Computed values

bare α-Al2O3(0001), surface O atom (bonded to 3 Al, and to Zn of the adsorbate; 0.2 Å below the adsorbate-free surface's top heavy atom) beside intact adsorbed ZnEt2, coverage 0.73 per nm²
functional: r2SCAN+rVV10
remark: at best metastable, as a reacted form is lower
distance from O to its nearest bonded Al neighbour: 1.77 angstrom
distance from O to its farthest bonded Al neighbor: 1.92 angstrom
oxygen–zinc bond distance to the adsorbate: 1.95 angstrom